DFT results

r2SCAN gives half-Heusler LiInGe (F-43m) a total magnetic moment per atom of 0.00 μB per atom.

PBEsol predicts that Rb4Bi3SbF16 (P1) has a total magnetic moment per atom of 0.00 μB per atom.

r2SCAN gives a monoclinic CoPtP₄(0 1 0) slab (P2₁/c) (no spin) a surface energy γ of 1.22 J m-2.

r2SCAN gives Li3BO (P-3m1) an enthalpy of formation of -1.25 eV atom⁻¹.